Crystal; Space group; Case; Theory; Remark; Surface formation energy [J m⁻²]
Ca3MnO4; C2/m, #12; (010)-oriented surface, 8.3 Å thin film; DFT (PBEsol); -; 1.4
InGaMgO4; R3m, #160; (11-20)-oriented surface, 5.0 Å thin film; PET-OMat-S (machine-learned potential); -; 1.1
hcp Ru; P63/mmc; (10-10) surface, 7.0 Å film; PW91; doubtful: it includes the strain energy of another functional's geometry; 2.9
LuReNiAl; F-43m, #216; (110)-oriented surface, 4.4 Å thin film; DFT (PBEsol); -; 1.3
ScOs2; P6_3/mmc, #194; (10-10)-oriented surface, 13.4 Å thin film; DFT (PBEsol); -; 2.7
CuSi2N3; Cmc21; (110) surface, 14.2 Å film; DFT (PBEsol); -; 1.6
CuPt-ordered In2SbAs; -; (11-20)-oriented surface, 4.5 Å thin film; MACE-MPA-0+D3(BJ) (machine-learned potential); -; 0.5
TaWO4; Cmmm, #65; (010)-oriented surface, 14.2 Å thin film; DFT (PBE); -; 1.2
TlAs; F-43m, #216; (110)-oriented surface, 11.2 Å thin film; DFT (PBEsol); doubtful: it includes the strain energy of another functional's geometry; 0.4
TiMo2Si6; C222, #21; (001)-oriented surface, 6.5 Å thin film; DFT (PBEsol); -; 2.3
TaNbN2; Imm2, #44; (100)-oriented surface, 4.4 Å thin film; MACE-MPA-0 (machine-learned potential); -; 2.6
hexagonal close-packed Li; -; (0001)-oriented surface, 12.7 Å thin film; RPBE; -; 0.5
RhSb3; Im-3; (110) surface, 9.8 Å film; PET-OMat-S+D3(BJ) (machine-learned potential); -; 1.3
Ga4AlP4As; Imm2; (100) surface, 7.8 Å film; PET-OMat-S (machine-learned potential); -; 0.7
anti-CdCl2-type Cs2O; R-3m, #166; (11-20)-oriented surface, 4.1 Å thin film; optB88-vdW; doubtful: it includes the strain energy of another functional's geometry; 0.3
rutile HfO2; -; (001)-oriented surface, 11.2 Å thin film; DFT (PBEsol); -; 2.1